- K2Pb2O3 in I213: r2SCAN density ρ 5.95 g cm⁻³, ΔE vs. competing phases -55 meV atom⁻¹, cohesive energy (E_coh) 3.69 eV/atom [experimental value: density 5.98 g/cm³ (cubic)]
- AgCuAl2Se4 in I-42m: r2SCAN density ρ 4.88 g cm⁻³, ΔE vs. competing phases 34 meV atom⁻¹, cohesive energy (E_coh) 3.72 eV/atom
- AgCdAlTe3 in C222: r2SCAN density ρ 5.43 g cm⁻³, ΔE vs. competing phases 15 meV atom⁻¹, cohesive energy (E_coh) 2.86 eV/atom
- Sc5Ga2Bi2 in Cmce: PBEsol density ρ 6.48 g cm⁻³, ΔE vs. competing phases -40 meV atom⁻¹, density of states at the Fermi energy 0.75 per eV per atom
- Li2Ni12Si7 in P-6: r2SCAN density ρ 6.12 g cm⁻³, ΔE vs. competing phases 16 meV atom⁻¹, cohesive energy (E_coh) 4.85 eV/atom, density of states at the Fermi energy 0.38 per eV per atom
- LuMoO4 in I41/a: r2SCAN density ρ 7.79 g cm⁻³, ΔE vs. competing phases 28 meV atom⁻¹, cohesive energy (E_coh) 6.43 eV/atom
- PmTiO3Cl in C2/m: HSE06 density ρ 4.86 g cm⁻³, ΔE vs. competing phases -10 meV atom⁻¹
- ordered CeSb0.8As0.2 in I4/mmm: r2SCAN+rVV10 density ρ 6.46 g cm⁻³, ΔE vs. competing phases 24 meV atom⁻¹, cohesive energy (E_coh) 5.01 eV/atom, density of states at the Fermi energy 0.55 per eV per atom